DFT results

t-HfO2:Gd (P42/nmc) with 6.25% Gd on the cation sublattice and 1.56% charge-compensating V_O on the O sublattice (clamped to the polar phase's (001) plane at -1% biaxial strain, in its own lowest orientation, one quasi-random Hf30Gd2O63 cell) was studied in LDA (remark: not checked against measurements), where its tr(ε_∞)/3 equals 5.16. the reaction Al(Me-amd)(CH3)2* → Al(CH3)2* + Me-amd* on Cu(111) (Me-amd: N,N'-dimethylacetamidinate) was studied in rev-vdW-DF2, where its stretched Al-N bond length in the TS geometry (bond breaking) equals 3.46 Å, its ν_imag of the transition state (magnitude, slab frozen) equals 36 cm⁻¹, its total net Bader charge of the adsorbed species in the TS geometry equals 0.02 e and its ΔE_ZPE‡ for the forward reaction equals -0.05 eV.